According to M06-SX, tetragonal lutetium scandium tantalum oxide LuScTa2O8 [I-4m2, tetragonal] has a calculated band-gap energy of 6.3 eV. At the SCAN0 level, CsLi2SbBr6 [R-3] shows a calculated band-gap energy of 4.5 eV.